First-principles data

r²SCAN run on ordered FeSn0.5Ge0.5 (space group P2_1, monoclinic) finished: total magnetic moment per atom = 0.00 μB/atom
r²SCAN run on Zn2GeS4 (space group I-4, tetragonal) finished: total magnetic moment per atom = 0.00 μB/atom
r2SCAN+U run on Lu2Cu2O5 (space group Pna2_1, orthorhombic) finished: K_0 = 139 GPa
a learned potential, Reuss's bound at 300 K, on a structure that the potential relaxed and DFT didn't run on LiZnScN2 (space group P3m1, trigonal) finished: Reuss bulk modulus at 300 K from a machine-learning interatomic potential = 155.0 GPa
r2SCAN (on a learned potential's structures, which DFT didn't relax again where its forces were small, with any size correction from that potential's own relaxations) run on Li2C2 (space group Immm), ion: Li, by: vacancy, directions: 1 (remark: here with no correction for the supercell's size) finished: Li vacancy migration barrier along the lowest-energy path = 0.45 eV
r²SCAN run on MgBeC (space group P4/nmm, tetragonal) finished: formation energy from the elements = 0.04 eV/atom
HSE run on Cs3MgInSn3 (space group P2_1/m, monoclinic) finished: calculated minimum direct energy gap = 1.09 eV, calculated band gap with SOC = 0.78 eV
r²SCAN run on ilmenite-type CaPbO3 (space group R-3) finished: electronic dielectric permittivity ε_el (r2SCAN meta-GGA) = 4.45